formula, space group, case, functional, result
Hf3Zr2Si4, "P41212, no. 92", (102)-oriented surface, r2SCAN meta-GGA, surface energy 2.17 J/m2
CaNb2O4, "Pbcm, no. 57", -, r2SCAN meta-GGA, "electronic permittivity 7.91; lowest optical vibration at Γ 48 cm⁻¹; highest vibration at Γ, with the longitudinal shift 716 cm⁻¹"
Os3Si7, "Im-3m, no. 229", -, r2SCAN meta-GGA, volume 15.0 Å³/atom
Mg2IrCu3, "R-3m, no. 166", -, "Ziman's formula (on r²SCAN's electron-phonon coupling, with PBEsol's spin-orbit correction)", rise of the phonon-limited resistivity with temperature at 300 K 0.360 % per K